compound, space group, system, functional, remark, result
MnFePtNi, Pmmm, -1.5% uniaxial strain along [001], DFT-PBEsol, -, density of electronic states g(E) within roughly 0.4 eV on either side of the Fermi level 0.919 states/eV per atom; largest single-site spin moment (m_max) 3.095 Bohr magnetons; strain energy Es 1.868 meV atom⁻¹; tension-positive uniaxial stress -2.993 GPa
ZrCo6SiGe5, "P6mm, hexagonal", -1.5% (0001) biaxial strain, LAK, "doubtful: the average over energy may be far from the value at the Fermi level itself, and can even change the other way", density of electronic states g(E) within roughly 0.4 eV on either side of the Fermi level 0.526 states/eV per atom